* TlPuSbO6 [Cm]: r²SCAN me* (8° from [001]) 5.4 m_e, electron mass parallel to the b-axis 23 m_e, electron mass in a direction 8° away from the perpendicular to the b–c plane 26 m_e